Compound & Space group & Case & Method & Remark & Ge 2p core-level shift (CLS) referenced to the ideal bulk crystal [eV] \\
\hline
diamond-cubic germanium & Fd-3m & interstitial hydrogen complexed with a silicon substitutional, at the measured lattice, charge -1, atom: Ge with 1 Si at 2.39 Å and 3 Ge at 2.44 to 2.45 Å, 2.4 Å from the defect & HSE06 ΔSCF on r2SCAN geometries & such values missed their lab check; one k-point can split like atoms by about 0.3 eV & -0.40 \\